First-principles data

wurtzite AlN alloyed with Sc at 25% of the cation sites ((0001) film, -2% biaxial strain, one Al36Sc12N48 SQS, single-domain) was studied in PBEsol (remark: not checked against measurements), where its effective piezoelectric coefficient d33,f of a clamped film along the film normal equals 6.19 pm/V.

wurtzite AlN alloyed with Sc at 41.7% of the cation sites ((0001) film, 0% biaxial strain, one Al28Sc20N48 SQS, single-domain) was studied in r²SCAN+rVV10 (remark: not checked against measurements; functionals disagree widely), where its effective piezoelectric coefficient d33,f of a clamped film along the film normal equals 17.14 pm/V.